DFT results

According to HSE06 ΔSCF on r²SCAN+rVV10 geometries, a C atom (in C8H25N4Zr; bonded to 3 H and N; one of 8 alike) of reacted Zr(NMe2)4 (turned into C8H25N4Zr (with H from the slab, on O)) on silanol-terminated α-quartz SiO2(0001) slab (geminal SiOH: 9.7 nm⁻²) (adsorbed at a surface density of 0.70 × 10¹⁴ per cm²) (remark: not checked against measurements; other products may be lower) has a C 1s core-electron binding energy shift (ΔCEBE) from C attached to 3 H and one N in gaseous Zr(N(CH3)2)4 of -0.14 eV.